Simulation summary

1. Cr3C2 (Pnma): DFT-PBE energy of formation -0.12 eV/atom; vs measured: formation enthalpy -87.8 kJ/mol, or -0.182 eV/atom (orthorhombic, 298 K)